DFT results

transition-state theory on optB88-vdW//r2SCAN+rVV10 (no better than guessing on published processes) gives the initial uptake of tricarbonyl(trimethylenemethane)ruthenium after the inhibitor (dimethylamino)trimethylsilane (100 Pa; a layer with a one-molecule gap in each cell wherever it stays) on amorphous WO3 with 4.1 OH per nm² (a model of tungsten's native oxide) versus amorphous SiO2 with 4.1 OH per nm² (precursor at 10 Pa) (remark: r2SCAN+rVV10 missed its lab check on sticking probabilities; first steps on ideal surfaces, not a film's selectivity; one patch of a glass that a learned potential made; the limits are for a further step that takes 1 s or no time; the reference surface relaxed to a lower form; the slab has a lower form; this approach missed its lab check on selectivity; uptake on SiO2 is rough; uptake on oxidised W is rough) a lower limit of the base-10 logarithm of the rate of uptake on oxidised W relative to that on SiO2 at 250 °C of 2.4 and an upper estimate of the log10 relative uptake rate, surface-oxidized W versus SiO2, at 250 °C of 4.5.